- ordered Ga₀.₅Al₀.₅P [R3m, no. 160], neutral native gallium interstitial, 28-atom supercell, referenced to the pure elements: SCAN (remark: doubtful: it includes the strain energy of another functional's geometry) defect formation energy 3.87 eV